{"compound": "triclinic TaW3S7Te", "space_group": "P1", "system": "neutral vacant S site (site 4 of 7), 24 atoms per supercell", "method": "vdW-DF3-opt2", "density of states within about 0.4 eV of the Fermi level [states/eV per atom]": 0.194}
{"compound": "BaP3", "space_group": "C2/m", "method": "mBEEF", "computed band gap [eV]": 1.16}